First-principles data

With DD-PBE0 on HSE06 geometries, we obtain for a nitrogen vacancy defect in wurtzite aluminium nitride (charge 0, spin 1/2, about Cs symmetry, nucleus: Al with 4 N at 1.88 to 1.89 Å, 3.05 Å from the atom with the most spin) (remark: the isotropic part lacks core polarization) a ²⁷Al Fermi contact coupling A_iso of 20.4 MHz and a b(²⁷Al) = (A∥ − A_iso)/2 of 1.68 MHz. Calculations on the complex formed by hydrogen at an interstitial site and fluorine on the oxygen site in sapphire (aluminum(III) oxide) (charge -1, spin 1/2, about C1 symmetry, nucleus: Al with 5 O at 1.85 to 2.13 Å, with the most spin) with r²SCAN on HSE06 geometries (remark: this charge is never the stable one; the isotropic part lacks core polarization) yield a ²⁷Al Fermi contact coupling A_iso of 935 MHz and a b(²⁷Al) = (A∥ − A_iso)/2 of 31.2 MHz.